According to rev-vdW-DF2, SiH3SiHSiH3 on Ru/Si-terminated CsCl-type RuSi(110) precovered with 7.2 Cl atoms per square nanometre (cell cross-section 0.97 nm^2) (remark: this method missed its lab check on clean surfaces; the surface itself rearranges; the layer rearranges into a higher form than its reference, and a lower one may exist; an adsorbate has partly split; an adsorbed state may be short-lived; a bond is so stretched that an adsorbate may be little more than its pieces; the clean surface was searched harder than the layer) has an adsorption energy relative to that on the clean surface (positive = destabilized) of 1.36 eV.
At the optB88-vdW//rev-vdW-DF2 level, the surface step TiF* + H* → Ti* + HF* on Ti5Si3(0001) terminated by both Si and Ti (remark: the same calculation in rev-vdW-DF2 missed its lab check; the program warned about an electronic state) shows a ΔE‡ from the separately adsorbed reactants of 3.20 eV.
At the PBE0-D3(BJ)/SMD//B3LYP-D4 level, the aqueous cleavage of the Si-H bond of SiH(GeH3)(OH)-H (a cluster model of SiGe) by F⁻ (3 further explicit waters, etchant at 1 mol/L, an alternative to the lowest path found, associative path) (remark: this method missed its lab check; rough, as a constrained structure stands in for a saddle) shows an activation free energy at 25 °C (largest rise from the reactants or any earlier minimum) of 81.5 kJ mol⁻¹.
According to r2SCAN+rVV10, a Ga dangling bond (backed by three N) near the interface of SiO2 on the polar faces of Al0.25Ga0.75N (0.6 Å into the Al0.25Ga0.75N from interface 1, the metal face, (0001), of Al0.25Ga0.75N against SiO2, total charge 0, reaction: Ga-H + H′2 → Ga-H′ + HH′) (remark: one path at one site in one model; not checked against measurements) has a ΔE = E_final − E_initial of 0.00 eV.
According to B3LYP-D4/C-PCM, the intermediate in the aqueous cleavage of the Ti-N bond of Ti(OH)3-NHTi(OH)3 (a cluster model of the oxidised surface of a nitride of Ti) by Cl⁻ (3 further explicit waters, etchant at 1 mol/L, a path on which the metal first binds the new group; at this point: with the bond whole and a new group other than water on the metal) has a Ti–N distance to the leaving group of 2.117 Å, a new Ti–Cl bond length of 2.444 Å and an angle between the newly bound group and the leaving group at the reaction center of 142 deg.
At the HSE level, the (Ba_Hf + Ta_Hf) complex in monoclinic hafnia (charge -2, spin 1/2, about C1 symmetry, nucleus: Hf with 7 O at 2.05 to 2.25 Å, 3.49 Å from the atom with the most spin) (remark: hardly checked against measurements for such a metal; the isotropic part lacks core polarization) shows a hafnium-177 hyperfine interaction tensor eigenvalue closest to zero of 6.26 MHz, a ¹⁷⁷Hf principal hyperfine coupling constant (middle by magnitude) of 6.88 MHz and a principal component of A(¹⁷⁷Hf) with the largest absolute value of 7.20 MHz.
According to RPBE on r2SCAN geometries, a Zr_Ta center in ditantalum nitride (Ta2N) [P-31m] (chemical potentials bounded by the elemental phases or spontaneous vacancy formation, competing compounds not considered) (remark: not checked against measurements) has a solution energy of Zr under Ta-rich conditions, relative to bulk Zr of -0.60 eV and a solution energy of Zr under N-rich conditions, relative to bulk Zr of -1.77 eV.
At the RPBE//r2SCAN+rVV10 level, the reaction Cl* + H* → HCl(g) (recombinative desorption) at two top atoms that face each other across a trough (Si-Cl and Si-H) on otherwise H-covered Si(110) (1.25 nm² cell) (remark: not checked against measurements) shows an E_rxn to fully separated products of 2.61 eV, a surface reaction energy excluding product desorption of 2.61 eV and a desorption energy of the gas-phase product of -0.01 eV.
According to transition-state theory on RPBE//r2SCAN+rVV10, the reaction OH* + N2H4 → NHNH2* + H2O (surface group's replacement) on hydroxylated wz-ZnO(0001) with 5.6 bridging OH per nm² (periodic surface cell, 1.08 nm²) (remark: not checked against measurements; a more strongly bound state lies off this path; the polar slab has an unscreened field; the product isn't quite the equation's; the products lie above the transition state) has a log k (base 10, s⁻¹) referenced to the adsorbed state, T = 100 °C of 11.2, a log k (base 10, s⁻¹) referenced to the adsorbed state, T = 200 °C of 11.5, a log k (base 10, s⁻¹) referenced to the adsorbed state, T = 300 °C of 11.6 and a log k (base 10, s⁻¹) referenced to the adsorbed state, T = 400 °C of 11.7.
According to r2SCAN+rVV10, polar orthorhombic (Pca21) HfO2 with Sr on 6.25% of the cation sites and compensating vacancies on 3.12% of the O sites (clamped to the polar phase's (111) plane at +2% biaxial strain, in its own lowest orientation, one quasi-random Hf30Sr2O62 cell) (remark: not checked against measurements; the best-oriented polar phase is strongly distorted) has a min(a_pc, b_pc, c_pc) of 5.067 Å, a second-longest pseudocubic lattice parameter of 5.135 Å and a longest pseudocubic axis of 5.255 Å.
At the HSE06-D3(BJ)//r2SCAN+rVV10 with a ωB97M-V cluster correction level, the reaction O-Zr(MeCp)2(OMe)* + H2O → O-Zr(MeCp)2(OH)* + MeOH (co-reactant's ligand exchange; following O-H* + Zr(MeCp)2Me(OMe) → O-Zr(MeCp)2(OMe)* + CH4; the grafted Zr is bonded to one O of the surface) on (101)-oriented alpha-cristobalite SiO2 with a silanol number of 4.9 OH/nm2 (all single silanols) (slab area 1.63 nm² per cell) (remark: not checked against measurements) shows an energy of adsorption of the unreacted species (exothermic taken as negative) of -0.46 eV, an energy of the separated products relative to the separated reactants of -0.05 eV, a ΔE (separated reactants → adsorbed products, before desorption) of -0.45 eV and an E_des of the gas-phase product of 0.40 eV.
According to transition-state theory with Eckart tunneling on ωB97M-V//ωB97X-D3(BJ), the gas-phase reaction Ru(C2H5)Cp(CO)2 + C6H5OH → Ru(OC6H5)Cp(CO)2 + C2H6 (second reactant: a molecular model of a phenolic hydroxyl; surface modeled: an oxidised carbon mask, or a resist) (remark: not checked against measurements) has a log10 of the per-collision reaction probability at 100 °C in the high-pressure limit of -25.1, a log10 of the per-collision reaction probability at 200 °C in the high-pressure limit of -21.3, a log10 of the per-collision reaction probability at 300 °C in the high-pressure limit of -18.7 and a log10 of the per-collision reaction probability at 400 °C in the high-pressure limit of -16.9.
At the r²SCAN level, (001) cleavage with Ir replacing Mo atoms at the fracture plane in molybdenum disilicide (MoSi2) [I4/mmm] (C11b structure, 2.44 Ir per nm² or 1 per 4 primitive cells of the plane, charge-neutral cell, cleaved between atomic planes 1.33 Å apart, Si-terminated on both sides) shows a tensile stress across the cleavage plane when rigidly opened by 0.25 Å of 26.2 GPa, a tensile stress across the cleavage plane when rigidly opened by 0.45 Å of 32.6 GPa, a tensile stress across the cleavage plane when rigidly opened by 0.56 Å of 33.2 GPa, a tensile stress across the cleavage plane when rigidly opened by 0.65 Å of 32.9 GPa, a tensile stress across the cleavage plane when rigidly opened by 0.9 Å of 28.7 GPa and a tensile stress across the cleavage plane when rigidly opened by 1.4 Å of 15.0 GPa.
At the ωB97M-V/SMD//B3LYP-D4 level, HF2⁻ attack on a SnF3-OSn(OH)3 cluster representing SnO2 with Sn–O bond rupture in aqueous medium (explicit solvation by 3 further H2O, 1 mol dm⁻³ etchant, mechanism in which the metal first coordinates the new ligand) (remark: this method missed its lab check; includes the metal's uptake of water; the metal may hold too few waters; forms with a further bridge, which can be much lower, were left out) shows a G_rel of the reactant complex (RC) at 25 °C, with the infinitely separated reactants set to zero of -166.0 kJ mol⁻¹, a Gibbs free energy difference ΔG at 25 °C of transition state 1 (Sn-F formation accompanied by H transfer) with respect to the sum of the isolated reactants of -120.0 kJ mol⁻¹, a G_rel of the 1st intermediate (intact bond, new metal-bound group other than H2O, T = 25 °C, referenced to separated reactants) of -205.2 kJ mol⁻¹, a Gibbs energy of the second transition state relative to the separated reactants (Sn-F forms, Sn-O breaks and H transfer, 25 °C) of -135.0 kJ/mol, a second-intermediate free energy referenced to the free reactants (bond not yet broken, entering group other than water bonded to the metal, 25 °C) of -225.8 kJ mol⁻¹ and a relative Gibbs energy of TS3 (Sn-O scission, 25 °C, separated reactants = 0) of -144.2 kJ mol⁻¹.
According to HSE, a Be_Mo center in 3R-molybdenum disulphide [R3m] (remark: this charge state isn't settled) has a nearest-neighbour Be–S distance, charge state -3 of 2.04 Å and a displacement of Be from the lattice site in charge state -3 of 0.72 Å.
At the r2SCAN on r2SCAN+rVV10 geometries level, a C atom (in C8H10O2Ru; bonded to 3 C and Ru; one of 2 alike) of the adsorbed product of the step Ru(dmbd)(CO)3 → Ru(dmbd)(CO)2* + CO* (dmbd = 2,3-dimethylbutadiene) on bare Ta(110) (coverage 0.81 per nm²) (remark: the product may have lower forms) shows a C Bader charge (ground state) of -0.11 e.